Computed values

With DFT-PBEsol, we obtain for NbPd2Pt (P4/mmm, No. 123) a wavenumber of the lowest-lying optical phonon at the Brillouin zone centre (negative if imaginary) of 124.0 1/cm.

Calculations on CsCl-type RhMg with DFT-PBEsol (remark: doubtful: the average over energy may be far from the value at the Fermi level itself, and can even change the other way) yield an electronic DOS in a window of about ±0.2 eV centered on the Fermi energy of 0.705 states/eV per atom.

With optB88-vdW, we obtain for Rb2InBiI6 (R3, No. 146) a cell volume per atom of 48.9 Å³/atom.

Calculations on Cs2NaAlF6 (Fm-3m, No. 225) with MS2 yield a calculated direct band gap of 7.504 eV.

With DFT-r2SCAN, we obtain for ordered In0.5Al1.5O3 (R-3, No. 148) a cell volume per atom of 10.0 Å³/atom.

With DFT-PBEsol, we obtain for GaSb4As5 (Cm) (remark: without LO-TO splitting) a highest Γ-point phonon frequency of 265 1/cm.

With DFT-PBEsol, we obtain for Mg3Cu2Ag3 (P-62m, No. 189) a cell volume per atom of 16.3 Å³/atom.

With PBEsol+DMFT, we obtain for FePt2In (P4/mmm) (remark: not the ground state) a calculated band gap of 0.00 eV.

With DFT-r2SCAN, we obtain for Zr2TiPd2In3 (Amm2, No. 38) a density ρ of 8.298 g cm⁻³, a mean nearest-neighbour (NN) spacing of 2.810 Å, a length of lattice vector a of 3.213 Å, a b of 13.10 Å, a unit-cell edge length c of 7.488 Å and an average distance from the Pd site to its 11 nearest neighbors of 2.908 Å.

Calculations on La2Sr2S3OCl2 (Pm, No. 6) with MACE-MPA-0 (machine-learned potential) yield a bulk modulus B of 15 GPa.

Calculations on LiLuNiSn (F-43m, No. 216) (-2% (001) biaxial strain) with DFT-HSE06 yield a wavenumber of the lowest-lying optical phonon at the Brillouin zone centre (negative if imaginary) of 141.1 1/cm.

With PET-OMat-S (machine-learned potential), we obtain for SrAu2ZnGa (I-4m2) a ΔHf of -0.56 eV per atom.

With DFT-PBEsol, we obtain for Pb5SnS4Se2 (P-3m1, No. 164) (+2.4% (11-20) biaxial strain) a cell volume per atom of 26.9 Å³/atom.

Calculations on TaNb3Co4Ge4 (P-43m) with DFT (LDA) yield a static dielectric constant ε0 of 31.9.

With MACE-MPA-0 (machine-learned potential), we obtain for Mo4WRu (P4/mmm, No. 123) a wavenumber of the lowest-lying optical phonon at the Brillouin zone centre (negative if imaginary) of 79.20 1/cm.

With DFT-r2SCAN, we obtain for Ac4N2O3 (C2/m) a bulk modulus B of 79 GPa.

Calculations on B4P2AsSb (P3m1, No. 156) with CAM-B3LYP yield a calculated direct band gap of 4.965 eV.

Calculations on BiAlO3 (Cm, No. 8) with DFT-HSE06 yield an average distance from the Al site to its 5 nearest neighbors of 1.865 Å.

With DFT-r2SCAN, we obtain for ScLaRu2Sn2 (P4mm, No. 99) a room-temperature resistivity of 53.5 μΩ-cm.

With DFT-PBEsol, we obtain for Au2GeSTe2 (P3m1, No. 156) an electronic DOS in a window of about ±0.2 eV centered on the Fermi energy of 0.462 states/eV per atom.

With DSH, we obtain for CsPbSe3 (P-1) a calculated direct band gap of 1.558 eV.

Calculations on Ti3WAl2 (P4/mmm) with DFT-r2SCAN yield an electronic DOS in a window of about ±0.2 eV centered on the Fermi energy of 0.592 states/eV per atom, a direction-averaged Drude plasma frequency of 2.796 eV, an in-plane Drude plasma frequency of 3.245 eV, a c-axis Drude plasma frequency of 1.542 eV, a (ρλ)_avg over directions of 18.88 10⁻¹⁶ Ω m² and a ρ0λ within the basal plane of 14.74 10⁻¹⁶ Ω m².

Calculations on Cd2Sn2PAs3 (C2, No. 5) with DFT-PBEsol yield a wavenumber of the lowest-lying optical phonon at the Brillouin zone centre (negative if imaginary) of 43.45 1/cm.

With DFT-r2SCAN, we obtain for Nb4Ni (Fmmm) (at 8 GPa) an electronic DOS in a window of about ±0.2 eV centered on the Fermi energy of 0.917 states/eV per atom.